- gas-phase dissociative electron attachment e⁻ + NiF(dmap) → Ni(dmap)⁻ + F, dmap: 1-dimethylamino-2-propoxo: ωB97M-V//ωB97X-D3(BJ) (remark: not checked against measurements; a ground state's spin is unsure) thermochemical threshold energy at 0 K 5.02 eV
- bare bixbyite In2O3(111), reaction InCl3(TMEDA)* + 3 H* (on O) → In vacancy holding 3 H + InCl3(TMEDA)(g) (TMEDA = tetramethylethylenediamine) at a top In atom (originally bonded to 5 O), 1.78 nm² cell: ωB97M-V//r2SCAN+rVV10 (remark: not checked against measurements; a state may be metastable; the last uptake includes an O atom's return to its site) desorption energy of the etch product 3.19 eV
- the reaction Ta(CH3O)5(g) + Si2Cl6(g) → TaSi2(s) + 5 CO(g) + 9/2 H2(g) + 6 HCl(g): optB88-vdW//rev-vdW-DF2 (remark: this method missed its lab check, putting depositions too far uphill) electronic reaction energy 15.21 eV, reaction free energy with each gas at 1 bar (200 °C) 4.75 eV, reaction free energy with each gas at 1 bar (300 °C) 2.96 eV, reaction free energy with each gas at 1 bar (400 °C) 1.17 eV
- clean (0001) surface of cobalt, butanethiol adsorbed, slab cell with a surface area of 0.84 nm²: transition-state theory on r2SCAN+rVV10 Arrhenius activation energy of molecular desorption (250 °C) 1.53 eV, log10 of the prefactor of molecular desorption in s⁻¹ (250 °C) 18.0, log10 of the rate constant of molecular desorption in s⁻¹ (150 °C) -0.2, log10 of the rate constant of molecular desorption in s⁻¹ (250 °C) 3.3, log10 of the rate constant of molecular desorption in s⁻¹ (350 °C) 5.6, log10 of the rate constant of molecular desorption in s⁻¹ (450 °C) 7.3
- amorphous In-Ga-Zn oxide (In:Ga:Zn = 1:4:1), Ga atom (neighbours O at 1.87, 1.89 and 1.90 Å; nearest metal Ga at 3.06 Å; 1.75 Å from the defect) with the most spin in its sphere at an O vacancy (charge +1; the missing O was bonded to 1 In and 2 Ga; nearest metals Ga at 1.8 Å, Ga at 2.0 Å, In at 3.1 Å, Ga at 3.2 Å and Zn at 3.3 Å): r2SCAN meta-GGA (remark: not checked against measurements; a learned potential made the glass; this method's Ga and In couplings were 30 to 70% too small in two measured radicals; the isotropic part lacks core polarization; this form is never the stable one in HSE06) isotropic ⁶⁹Ga hyperfine coupling 2760 MHz, principal ⁶⁹Ga hyperfine value (smallest in size) 2688 MHz, principal ⁶⁹Ga hyperfine value (middle in size) 2691 MHz, principal ⁶⁹Ga hyperfine value (largest in size) 2899 MHz
- gas-phase dissociative ionization e⁻ + SiMe2(CF3) → SiMe(CF3)⁺ + CH3 + 2 e⁻: ωB97M-V//ωB97X-D3(BJ) (remark: not checked against measurements) thermochemical threshold energy at 0 K 11.48 eV
- a free-standing (100) film of 5 cation layers cut from brookite (Pbca) TiO2, indexed on a 9.2 × 5.4 × 5.1 Å cell, bare: r2SCAN+rVV10 (remark: not checked against measurements) effective coordination number in cation layer 1 (counted from the face with the higher vacuum level) 4.4, effective coordination number in cation layer 2 (counted from the face with the higher vacuum level) 5.8, effective coordination number in cation layer 3 (counted from the face with the higher vacuum level) 5.9, effective coordination number in cation layer 4 (counted from the face with the higher vacuum level) 5.9, effective coordination number in cation layer 5 (counted from the face with the higher vacuum level) 4.3
- zinc-blende gallium monoarsenide, Ru interstitial (Ru_i): HSE06 hybrid DFT (remark: a lower state may be missing; spin-orbit coupling matters here, and is left out; less sure for a partly filled d or f shell; this method missed its lab check) transition level above valence band (+1/0) 0.58 eV, transition level below conduction band (+1/0) 0.78 eV
- p(2×2)-O/Ir(111) (0.25 ML, fcc hollow), O atom (in O2; bonded to O, and to Ir of the surface) of reacted O3 (split into O2 (on Ir) and O (on Ir)), coverage 0.98 × 10¹⁴ cm⁻²: r2SCAN ΔSCF on r2SCAN+rVV10 geometries (remark: other products may be lower) core-level O 1s binding energy (from the Fermi level, calibrated to one measured line) 530.61 eV
- Al3Cu2 (No. 164), Cl interstitial (Cl_i): r2SCAN meta-GGA (remark: another form has nearly the same energy) relaxation volume (180-site supercell) 20.2 Å³, distance from the defect atom to the nearest Al atom 2.29 Å, Bader charge of the Cl defect atom -1.18 e
- Ne + Cu system (two neutral atoms in free space), lowest-energy electronic solution found, vs. two non-interacting atoms: scalar-relativistic CCSD(T) (remark: not checked against measurements) interaction energy (1.8 Å apart) 1.143 eV, interaction energy (2 Å apart) 0.601 eV, interaction energy (2.2 Å apart) 0.336 eV, interaction energy (2.4 Å apart) 0.191 eV, interaction energy (2.6 Å apart) 0.107 eV
- pristine (110) facet of Mo, ordered monolayer of the carboxylic acid C13H10O2 (R-COOH → RCOO* + ½ H2, R = biphenyl-4-yl), 4.09 molecules per square nanometre, with 2 in the computational cell: optB88-vdW on rev-vdW-DF2 geometries (remark: not checked against measurements; noisy by about 0.05 eV) work function of the uncoated surface 4.85 eV
- WO3 (tungstic oxide) (No. 14), C on the W site (C_W), each chemical potential set to the energy per atom of the pure element: r2SCAN with HSE06 band edges (remark: not checked against measurements) formation energy with Fermi level in mid gap 7.66 eV, most stable charge with Fermi level in mid gap 2 e
- the gas-phase dissociative ionization e⁻ + SiCl2(NH2) → SiCl2⁺ + NH2 + 2 e⁻: r2SCAN-D4//ωB97X-D3(BJ) (remark: not checked against measurements) thermochemical threshold energy at 0 K 12.22 eV
- one Se atom on free-standing pristine monolayer h-BN: transition-state theory on rev-vdW-DF2 on r2SCAN+rVV10 geometries (remark: not checked against measurements; bonds of the sheet break open; the atom probably desorbs more easily than it passes; rough, by a factor of ten or more; no tunnelling) log10 of the rate of crossing the barrier through the sheet in s⁻¹ (from where it lands, 25 °C) -113.8, log10 of the rate of crossing the barrier through the sheet in s⁻¹ (from where it lands, 400 °C) -44.0
- cubic Y2O3 (Ia-3), Be on Y's site, on the 8a site with 6 O neighbours at a mean 2.28 Å: DD-RSH-CAM (remark: this method missed its lab check on levels) zero phonon line (electron capture at charge 0) 4.53 eV, relaxation energy (electron capture at charge 0) 1.37 eV, mean phonon energy (electron capture at charge 0) 49 meV, lower bound on the Huang Rhys factor (electron capture at charge 0) 27.7, classical barrier to nonradiative capture (electron capture at charge 0) 1.83 eV, emission peak if radiative (electron capture at charge 0) 3.16 eV